Computed values

| Compound | Case | Method | Remark | E_seg at the most stable site (reference: most stable site in bulk W, negative = bound) [eV] |
|---|---|---|---|---|
| Cu at the Σ3 (112)[1-10] CTB in BCC W | 1.36 solute atoms/nm² | RPBE | the same calculation in r2SCAN missed its lab check | -0.37 |